Computed values

gallium aluminum nitride GaAl3N4 (P-4m2) by r²SCAN -> mean atomic volume 10.7 A^3/atom
Nb4CN3 (C2/m), P-3m1 order by GGA-PBE -> mean atomic volume 10.8 A^3/atom